First-principles data

Q: What does r2SCAN + harmonic transition-state theory give for F migration by the interstitial mechanism in Mo2C (Pbcn) (in the fastest direction, along [001], under 1 bar of F2, as if the solution stayed dilute and no compound formed) (remark: not checked against measurements)?
A: The log₁₀[Φ/(atoms m⁻¹ s⁻¹)] at 100 °C is 7.1, the log₁₀[Φ/(atoms m⁻¹ s⁻¹)] at 400 °C is 11.8 and the log₁₀[Φ/(atoms m⁻¹ s⁻¹)] at 800 °C is 14.0.

Task: estimate the r2SCAN meta-GGA result for WC (P-6m2) (WC-type structure, in biaxial tension in (0001), equal strains in the plane, free along its normal).
Answer: ε⊥ at biaxial strain ε∥ = 12% -3.3 % and ε⊥ at biaxial strain ε∥ = 14% -3.7 %